* triclinic AuCu4Ni2 in P-1, triclinic: EAM (force field) lowest ω_opt(Γ) (< 0 if imaginary) 102.7 cm⁻¹